DFT results

ottemannite Sn<sub>2</sub>S<sub>3</sub> | r2SCAN meta-GGA | large-polaron binding energy for holes 37 meV | binding energy E<sub>b</sub> of the Frohlich electron polaron 40 meV
Gd3Cu3Sb4 [I-43d], at 600 K | r2SCAN meta-GGA | phonon frequency below which 50% of the heat is carried 36 cm-1 | phonon frequency below which 90% of the heat is carried 109 cm-1
Y2MgIrO6 [P21/c] | r2SCAN meta-GGA | phonon contribution to the Helmholtz free energy (T = 50 K) 65 meV per atom | phonon contribution to the Helmholtz free energy (T = 100 K) 64 meV per atom | phonon contribution to the Helmholtz free energy (T = 200 K) 55 meV per atom | phonon contribution to the Helmholtz free energy (T = 298 K) 39 meV per atom | phonon contribution to the Helmholtz free energy (T = 600 K) -46 meV per atom | phonon contribution to the Helmholtz free energy (T = 1000 K) -215 meV per atom
AgAlS<sub>2</sub> [Pna2<sub>1</sub>, No. 33] | r2SCAN meta-GGA | enthalpy of formation -0.91 eV per atom